the study of a defect (r²SCAN+rVV10, against HSE06's band edges, with one trapped carrier's self-interaction removed) predicts that a Na atom occupying a Cd lattice site (NaCd) in tetragonal Cd5In6Al4S20 (I-4) has a defect formation energy E_f (E_F at midgap, most favorable chemical potentials) of 0.69 eV.